Computed values

r2SCAN+U gives MgMn5Cr(PO4)6 (P1) an other spins edge below the valence band top of 0.07 eV and an other spins edge above the conduction band bottom of 0.02 eV.